First-principles data

When BiIn4Te3(101) surface (I4/mmm, No. 139) is calculated with r2SCAN+rVV10, the surface energy γ is 0.49 J/m^2.

We ran DFT (r2SCAN) on Hf15ReO32(010) surface (Cm, No. 8) and found that its surface energy γ is 1.39 J/m^2.

We ran DFT (r2SCAN) on the (001) surface of anti-Ruddlesden-Popper Sr4Sb2O (I4/mmm) and found that its surface energy γ is 0.42 J/m^2.

When the (101) surface of NaYSi4 (I-4m2) is calculated with DFT (r2SCAN), the surface energy γ is 0.72 J/m^2.

We ran r2SCAN+rVV10 on Hg3In2Se3S3(02-21) surface (R3, No. 146) and found that its surface energy γ is 0.41 J/m^2.

We ran r2SCAN+rVV10 on Zr4O(01-12) surface (R-3, No. 148) and found that its surface energy γ is 2.21 J/m^2.

We ran DFT (r2SCAN) on the (103) surface of MgIn2O4 (magnesium indium oxide) (Imma, No. 74) and found that its surface energy γ is 1.43 J/m^2.

When the (100) surface of CaBiO2Cl (P21/m) is calculated with DFT (r2SCAN), the surface energy γ is 0.33 J/m^2.

When Zr5N2(310) surface (C2/c, No. 15) is calculated with DFT (r2SCAN), the surface energy γ is 2.02 J/m^2.

When Mn10Si3Sb3(11-22) surface (P-62m, No. 189) is calculated with DFT (r2SCAN), the surface energy γ is 0.71 J/m^2.

We ran DFT (r2SCAN) on C49 titanium digermanide(041) surface and found that its surface energy γ is 1.13 J/m^2.

We ran DFT (r2SCAN) on Nd3TiSb5(11-21) surface (P6_3/mcm, No. 193) and found that its surface energy γ is 0.74 J/m^2.